1. RbTl$_{2}$Br$_{3}$ [Immm]: r2SCAN shifted to the HSE06 gap with spin–orbit coupling onset of direct absorption at 1 per μm 3.34 eV, calculated onset above band gap 0.01 eV, onset of direct absorption at 10 per μm 3.65 eV, direct absorption at 589 nm 0.00 per μm, efficiency of an ideal solar cell 0.5 μm thick by direct absorption 2.0 %
2. Rb$_{2}$HI [R-3m]: r2SCAN+rVV10 shifted to the HSE06 gap onset of direct absorption at 1 per μm 4.53 eV, calculated onset above band gap 0.11 eV, onset of direct absorption at 10 per μm 4.70 eV, direct absorption at 589 nm 0.00 per μm, efficiency of an ideal solar cell 0.5 μm thick by direct absorption 0.0 %
3. Cs$_{2}$Li$_{2}$SrBr$_{6}$ [C2/m]: r2SCAN+rVV10 shifted to the HSE06 gap onset of direct absorption at 1 per μm 5.73 eV, calculated onset above band gap 0.23 eV, onset of direct absorption at 10 per μm 6.50 eV, direct absorption at 589 nm 0.00 per μm, efficiency of an ideal solar cell 0.5 μm thick by direct absorption 0.0 %
4. La$_{2}$MoO$_{6}$ [C2/c]: r2SCAN shifted to the HSE06 gap onset of direct absorption at 1 per μm 4.09 eV, calculated onset above band gap 0.36 eV, onset of direct absorption at 10 per μm 4.49 eV, direct absorption at 589 nm 0.00 per μm, efficiency of an ideal solar cell 0.5 μm thick by direct absorption 0.0 %
5. RbPb2VCl8 [P2/m]: r2SCAN+U+rVV10 shifted to the HSE06 gap onset of direct absorption at 1 per μm 2.91 eV, calculated onset above band gap 0.05 eV, onset of direct absorption at 10 per μm 4.73 eV, direct absorption at 589 nm 0.00 per μm, efficiency of an ideal solar cell 0.5 μm thick by direct absorption 2.9 %
6. C$_{4}$H$_{14}$Br$_{4}$N$_{2}$Sn [P2$_{1}$/c]: r2SCAN+rVV10 shifted to the HSE06 gap onset of direct absorption at 1 per μm 3.97 eV, calculated onset above band gap 0.21 eV, onset of direct absorption at 10 per μm 4.35 eV, direct absorption at 589 nm 0.00 per μm, efficiency of an ideal solar cell 0.5 μm thick by direct absorption 0.1 %
7. columbite-type zinc metavanadate: r2SCAN shifted to the HSE06 gap onset of direct absorption at 1 per μm 3.54 eV, calculated onset above band gap 0.03 eV, onset of direct absorption at 10 per μm 3.64 eV, direct absorption at 589 nm 0.00 per μm, efficiency of an ideal solar cell 0.5 μm thick by direct absorption 1.1 %
8. MgCdBr4 [R-3m]: r2SCAN+rVV10 shifted to the HSE06 gap onset of direct absorption at 1 per μm 4.71 eV, calculated onset above band gap 0.20 eV, onset of direct absorption at 10 per μm 5.18 eV, direct absorption at 589 nm 0.00 per μm, efficiency of an ideal solar cell 0.5 μm thick by direct absorption 0.0 %